Calculated properties

crystal; symmetry; system; functional; remark; result
Au-Sn compound Au₂Sn₃; P6₃/mmc; (0001) face, 19.7 Å thin film; DFT-PBEsol; -; E_vac − E_F 4.2 eV
ScCo₂BSi; I4mm; (100) face, 7.2 Å thin film; DFT (r2SCAN); -; electronic DOS in a window of about ±0.2 eV centered on the Fermi energy 0.601 states/eV per atom
Cs₃LaI₆ (cesium lanthanum iodide); P4₂/m; Sr replacing La (SrLa), on 1 of 4 sublattice sites; DFT-PBEsol; -; ΔE_sub 2.0 eV
Cs2WBr6; Fm-3m; (111) surface, 6.1 Å film; DFT-PBEsol; -; electronic DOS in a window of about ±0.2 eV centered on the Fermi energy 1.388 states/eV per atom
SrCuF4; I4/mcm; Cl substituting for F, 1 in 16; TASK; -; "calculated largest eigenvalue gap in the neighborhood of the Fermi level 4.861 eV; calculated energy separation between the highest filled and lowest empty states 1.692 eV"
Hf-Ti-Al compound HfTi₂Al₄; I4/mmm; (101) face, 4.1 Å thin film; HISS; -; E_vac − E_F 4.4 eV
TaPd; P4/mmm; (110) surface, 5.9 Å film; LDA (VWN); doubtful: it includes the strain energy of another functional's geometry; γ_surf 2.7 J/m²
La-Rh-In compound LaRh₄In₆; I-42m; (100) face, 10.3 Å thin film; DFT (r2SCAN); -; electronic DOS in a window of about ±0.2 eV centered on the Fermi energy 0.637 states/eV per atom